r²SCAN run on Ga-Zn-O in the amorphous phase (Ga:Zn at. ratio 5:1), Zn atom (bonded to 5 O; 3.89 Å from the defect) at an O vacancy (charge +2; the missing O was bonded to 3 Ga; nearest metals Ga at 1.9 Å, Ga at 2.6 Å, Ga at 2.8 Å, Ga at 3.0 Å and Ga at 3.0 Å) (remark: such values missed their lab check; a learned potential made the glass; includes a lasting rearrangement of the glass) finished: ⁶⁷Zn quadrupolar coupling constant C_Q = 30.1 MHz, quadrupolar asymmetry parameter η_Q = 0.20
LAK on r²SCAN geometries run on amorphous In-Ga-Zn oxide (In:Ga:Zn = 5:1:6), Zn atom (bonded to 5 O; to 4 O without the defect; 3.99 Å from the defect) at an O vacancy holding one H (charge +1; as H on metal; the missing O was bonded to 2 In and 1 Ga; nearest metals Ga at 1.8 Å, In at 2.5 Å, In at 2.5 Å, Zn at 3.2 Å and In at 3.6 Å) (remark: such values missed their lab check; a learned potential made the glass) finished: ⁶⁷Zn quadrupolar coupling constant C_Q = -11.6 MHz
HSE06 on r²SCAN geometries run on In-Zn-O in the amorphous phase (In:Zn at. ratio 1:3), Zn atom (bonded to 4 O; 3.24 Å from the defect) (the higher in coupling of 2 such) at an O vacancy with one H 2.2 Å away (charge -1; as H on metal; the missing O was bonded to 1 In and 3 Zn; the metals nearest to the vacant site are Zn at 1.6 Å, In at 1.9 Å, Zn at 2.1 Å, Zn at 2.2 Å and Zn at 3.2 Å) (remark: such values missed their lab check; a learned potential made the glass; the structure isn't a minimum in HSE06; it may ionize in a larger cell; metals trap two of the electrons, and in HSE06 such forms are almost never as stable as charge +1) finished: ⁶⁷Zn quadrupolar coupling constant C_Q = -18.8 MHz
r²SCAN run on amorphous mixed oxide of indium, gallium and zinc in the atomic proportions 1:3:6, Zn atom (bonded to 4 O at 1.93 to 2.02 Å) (the lower in coupling of 2 such), melt-quench model no. 5, without defects (remark: such values missed their lab check; a learned potential made the glass; the sign means little, as η is near 1) finished: ⁶⁷Zn quadrupolar coupling constant C_Q = -9.9 MHz, quadrupolar asymmetry parameter η_Q = 0.90
LAK on r²SCAN geometries run on amorphous In-Ga-Zn oxide (In:Ga:Zn = 2:1:3), Zn atom (bonded to 4 O; 3.77 Å from the defect) at interstitial H (charge -1; as H on metal; nearest metals In at 1.8 Å, Ga at 1.9 Å, Zn at 2.5 Å, Zn at 3.2 Å and In at 3.3 Å) (remark: such values missed their lab check; a learned potential made the glass; usually not the lowest form at this charge; includes a lasting rearrangement of the glass) finished: ⁶⁷Zn quadrupolar coupling constant C_Q = 14.0 MHz
HSE06 on r²SCAN geometries run on Ga-Zn-O in the amorphous phase (Ga:Zn at. ratio 1:5), Zn atom (bonded to 4 O at 1.99 to 2.02 Å), melt-quench model no. 4, without defects (remark: such values missed their lab check; a learned potential made the glass) finished: ⁶⁷Zn quadrupolar coupling constant C_Q = -8.2 MHz
HSE06 on r²SCAN geometries run on In-Zn-O in the amorphous phase (In:Zn at. ratio 1:2), Zn atom (neighbours O at 1.87, 1.91 and 1.93 Å; nearest metal Zn at 2.79 Å; 2.8 Å from the defect) at an O vacancy (charge +2; the missing O was bonded to 4 Zn; nearest metals Zn at 2.0 Å, Zn at 2.4 Å, Zn at 2.8 Å, Zn at 2.8 Å and Zn at 3.1 Å) (remark: such values missed their lab check; a learned potential made the glass; includes a lasting rearrangement of the glass) finished: ⁶⁷Zn quadrupolar coupling constant C_Q = 53.9 MHz, quadrupolar asymmetry parameter η_Q = 0.04
HSE06 on r²SCAN geometries run on amorphous In-Zn oxide (In:Zn = 2:1), Zn atom (bonded to 4 O; 3.04 Å from the defect) at an O vacancy (charge +2; the missing O was bonded to 3 In; nearest metals In at 2.3 Å, In at 2.7 Å, In at 2.8 Å, Zn at 2.9 Å and Zn at 3.0 Å) (remark: such values missed their lab check; a learned potential made the glass; includes a lasting rearrangement of the glass) finished: ⁶⁷Zn quadrupolar coupling constant C_Q = 24.1 MHz
r²SCAN run on amorphous In-Zn oxide (In:Zn = 1:5), Zn atom (bonded to 4 O; 3.65 Å from the defect) at an O vacancy holding one H (charge -1; as H on metal; the missing O was bonded to 4 Zn; nearest metals Zn at 1.9 Å, Zn at 1.9 Å, Zn at 2.0 Å, Zn at 2.5 Å and In at 3.0 Å) (remark: such values missed their lab check; a learned potential made the glass; it may ionize in a larger cell; metals trap two of the electrons, and in HSE06 such forms are almost never as stable as charge +1) finished: ⁶⁷Zn quadrupolar coupling constant C_Q = 15.6 MHz, quadrupolar asymmetry parameter η_Q = 0.74
r²SCAN run on amorphous Ga-Zn oxide (Ga:Zn = 2:1), Zn atom (bonded to 3 O and 1 H; to 4 O without the defect; 1.67 Å from the defect) at interstitial H (charge -1; as H on metal; nearest metals Zn at 1.6 Å, Zn at 1.7 Å, Zn at 2.8 Å, Ga at 3.0 Å and Zn at 3.1 Å) (remark: such values missed their lab check; a learned potential made the glass; usually not the lowest form at this charge; the sign means little, as η is near 1) finished: ⁶⁷Zn quadrupolar coupling constant C_Q = -19.2 MHz, quadrupolar asymmetry parameter η_Q = 0.94
r²SCAN run on amorphous mixed oxide of indium, gallium and zinc in the atomic proportions 3:1:1, Zn atom (bonded to 4 O at 1.92 to 2.02 Å), melt-quench model no. 6, without defects (remark: such values missed their lab check; a learned potential made the glass) finished: ⁶⁷Zn quadrupolar coupling constant C_Q = -14.6 MHz, quadrupolar asymmetry parameter η_Q = 0.32
HSE06 on r²SCAN geometries run on amorphous Ga-Zn oxide (Ga:Zn = 1:2), Zn atom (bonded to 4 O; 3.87 Å from the defect) at an O vacancy (charge +2; the missing O was bonded to 1 Ga and 3 Zn; nearest metals Zn at 2.1 Å, Zn at 2.3 Å, Zn at 2.5 Å, Ga at 3.1 Å and Zn at 3.3 Å) (remark: such values missed their lab check; a learned potential made the glass; includes a lasting rearrangement of the glass) finished: ⁶⁷Zn quadrupolar coupling constant C_Q = 23.8 MHz
r²SCAN run on amorphous mixed oxide of indium, gallium and zinc in the atomic proportions 1:2:1, Zn atom (bonded to 5 O; 3.98 Å from the defect) at interstitial H (charge -1; as H on metal; nearest metals Ga at 1.6 Å, Zn at 2.1 Å, In at 2.8 Å, Zn at 3.0 Å and Zn at 3.2 Å) (remark: such values missed their lab check; a learned potential made the glass; usually not the lowest form at this charge) finished: ⁶⁷Zn quadrupolar coupling constant C_Q = -24.7 MHz, quadrupolar asymmetry parameter η_Q = 0.44
r²SCAN run on Ga-Zn-O in the amorphous phase (Ga:Zn at. ratio 1:1), Zn atom (bonded to 4 O; 2.90 Å from the defect) at interstitial H (charge +1; as a hydroxyl; nearest metals Ga at 2.4 Å, Ga at 2.4 Å, Zn at 2.5 Å, Zn at 2.6 Å and Zn at 2.9 Å) (remark: such values missed their lab check; a learned potential made the glass) finished: ⁶⁷Zn quadrupolar coupling constant C_Q = 26.5 MHz, quadrupolar asymmetry parameter η_Q = 0.49
HSE06 on r²SCAN geometries run on amorphous InGaZnO4 of low density (4.75 g/cm³), Zn atom (bonded to 4 O; 3.41 Å from the defect) at an O vacancy holding two H (charge 0; as two H on metals; the missing O was bonded to 1 In and 3 Zn; nearest metals Zn at 1.8 Å, In at 1.9 Å, Zn at 2.0 Å, Zn at 3.2 Å and Zn at 3.2 Å) (remark: such values missed their lab check; a learned potential made the glass; includes a lasting rearrangement of the glass) finished: ⁶⁷Zn quadrupolar coupling constant C_Q = 27.5 MHz
r²SCAN run on amorphous mixed oxide of indium, gallium and zinc in the atomic proportions 2:3:1, Zn atom (bonded to 4 O; 3.73 Å from the defect) at interstitial H (charge -1; as a hydroxyl; nearest metals Zn at 2.4 Å, Ga at 2.6 Å, In at 2.7 Å, In at 2.8 Å and Ga at 3.0 Å) (remark: such values missed their lab check; a learned potential made the glass; it may ionize in a larger cell; metals trap two of the electrons, and in HSE06 such forms are almost never as stable as charge +1) finished: ⁶⁷Zn quadrupolar coupling constant C_Q = 21.5 MHz, quadrupolar asymmetry parameter η_Q = 0.52
HSE06 on r²SCAN geometries run on amorphous mixed oxide of indium, gallium and zinc in the atomic proportions 1:3:2, Zn atom (neighbours O at 1.95, 2.01 and 2.08 Å; H at 1.63 Å; nearest metal Zn at 2.64 Å; 1.63 Å from the defect) at an O vacancy holding one H (charge +1; as H on metal; the missing O was bonded to 1 Ga and 3 Zn; nearest metals Zn at 1.9 Å, Zn at 1.9 Å, Ga at 2.4 Å, Zn at 3.0 Å and Ga at 3.4 Å) (remark: such values missed their lab check; a learned potential made the glass) finished: ⁶⁷Zn quadrupolar coupling constant C_Q = 22.7 MHz, quadrupolar asymmetry parameter η_Q = 0.89
HSE06 on r²SCAN geometries run on amorphous mixed oxide of indium, gallium and zinc in the atomic proportions 1:1:4, Zn atom (neighbours O at 2.00, 2.02 and 2.03 Å; H at 1.64 Å; nearest metal Zn at 2.86 Å; 1.64 Å from the defect) at interstitial H (charge -1; as H on metal; nearest metals Zn at 1.6 Å, Zn at 1.8 Å, Zn at 2.7 Å, Zn at 3.0 Å and Ga at 3.1 Å) (remark: such values missed their lab check; a learned potential made the glass; usually not the lowest form at this charge) finished: ⁶⁷Zn quadrupolar coupling constant C_Q = -19.4 MHz, quadrupolar asymmetry parameter η_Q = 0.31
HSE06 on r²SCAN geometries run on In-Zn-O in the amorphous phase (In:Zn at. ratio 1:1), Zn atom (bonded to 4 O at 1.94 to 2.11 Å), melt-quench model no. 5, without defects (remark: such values missed their lab check; a learned potential made the glass) finished: ⁶⁷Zn quadrupolar coupling constant C_Q = 19.5 MHz